| crystal | space group | case | method | D(E) averaged from about 0.2 eV below to about 0.2 eV above E_F [states/eV per atom] |
|---|---|---|---|---|
| TaNb₅Ru₆ | Immm | (010) facet, 10.3 Å film | r2SCAN | 0.645 |